First-principles data

At the PBE level, RhAl₅ in I4/mcm shows a density of 3.94 g/cm³, an energy relative to competing phases of 21 meV atom⁻¹, a cohesive energy (E_coh) of 4.25 eV per atom and a density of states at the Fermi energy of 0.37 per eV per atom.